When the (201) facet of Sr3La4O9 [Cc] (SrO termination above Sr, from the bulk band edges) is calculated with r²SCAN, the electron affinity is -0.96 eV.
When the (10-1) facet of C6H12Ga4O18P6 [P-1] (a half layer of O termination above a half layer of H, a half layer of H, a half layer of O and CO, from the bulk band edges) is calculated with HSE, the electron affinity is 3.04 eV.
When the (10-1) facet of CsCeF5 [P2_1/c] (F (out of 3 F) termination above F, a half layer of F, 2 F, F, CsCeF3, Cs2Ce2F2, CsCeF3, F, 2 F and 3 F, from the bulk band edges) is calculated with HSE, the electron affinity is 5.43 eV.
We ran r²SCAN on the (001) facet of strontium tetrafluoroberyllate (SrBeF4) [P2_1/c] (F termination above F, Sr and BeF, from the bulk band edges) and found that its electron affinity is 0.67 eV.
We ran HSE on the (101) surface of NaHF2 [Pnnm] (ending in F over NaH, from the bulk band edges) and found that its electron affinity is 0.48 eV.
We ran r²SCAN on the (111) surface of LaNiBi [F-43m] (ending in Bi over Ni, from the bulk band edges) and found that its electron affinity is 4.46 eV.
We ran HSE on the (100) facet of Hg2BeTe3 [Cmc2_1] (Hg termination above Te, from the bulk band edges) and found that its electron affinity is 4.05 eV.
We ran HSE on the (110) surface of Sr(NO3)2 [Pa-3] (ending in half a plane of O over NO2, from the bulk band edges) and found that its electron affinity is 3.29 eV.